{"formula": "CdZn2S3", "sg": "P3m1", "case": "-2.4% biaxial strain in the (0001) plane", "xc": "Stillinger-Weber (force field)", "volume [Å³ per atom]": 20.8}
{"formula": "Ni3Al4", "sg": "C2/m", "xc": "MEAM (force field)", "remark": "doubtful: it relaxed to a cell whose proportions differ from the given one's by over 8%", "bulk modulus [GPa]": 113}
{"formula": "AgNiHf2F11", "sg": "C2/m", "xc": "PBE+U", "formation energy [eV per atom]": -3.43}
{"formula": "NbWS3Te", "sg": "P3m1", "case": "-3% biaxial strain in the (0001) plane, other dimensions held", "xc": "rev-vdW-DF2", "density of states within about 0.2 eV of the Fermi level [states/eV per atom]": 0.347}
{"formula": "Ga2ScN3", "sg": "P63mc", "case": "+1.6% uniaxial strain along [11-20]", "xc": "optB86b-vdW", "calculated smallest direct gap [eV]": 1.982}
{"formula": "YAg", "sg": "Cmcm", "xc": "PET-MAD-S 1.6 (machine-learned potential)", "remark": "without LO-TO splitting", "highest zone-center phonon [cm⁻¹]": 147}
{"formula": "SrFe5P3", "sg": "Cmcm", "xc": "PBE", "volume [Å³ per atom]": 13.7}
{"formula": "TaWMo2P4", "sg": "P-6m2", "xc": "PBEsol", "density of states within about 0.2 eV of the Fermi level [states/eV per atom]": 0.807}
{"formula": "SrPbHfTiO6", "sg": "Pmmm", "xc": "PBE", "calculated band gap [eV]": 2.28}
{"formula": "InAlN2", "sg": "P3m1", "case": "on the lattice of GaAlN2", "xc": "PBEsol", "remark": "without LO-TO splitting", "highest zone-center phonon [cm⁻¹]": 890}
{"formula": "Cd4S3Te", "sg": "P3m1", "xc": "LDA", "volume [Å³ per atom]": 25.8}
{"formula": "CaSn", "sg": "Cmcm", "xc": "revPBE+D3(BJ)", "calculated band gap [eV]": 0.00}